{"compound": "amorphous In-Zn oxide (In:Zn = 1:5)", "system": "12 In atoms, defect-free, quenched sample 4", "method": "DFT (r2SCAN)", "remark": "not checked against measurements; a learned potential made the glass", "atom-to-atom spread (1σ) of the initial-state In 1s shift [eV]": 0.16, "lowest In 1s core-electron binding energy (CEBE) shift from the site average in the initial-state picture [eV]": -0.28, "ΔBE_max(In 1s) (initial-state approximation, referenced to the site average) [eV]": 0.30}